DFT results

With PBE, we obtain for Ga3As3N8 (Pm) a ρ$_{calc}$ of 4.971 g cm⁻³, a mean NN distance of 1.844 Å, an a-axis lattice constant of 7.979 Å, a lattice parameter b of 3.103 Å, a c of 8.185 Å and a lattice parameter β (conventional cell) of 115.8 degrees.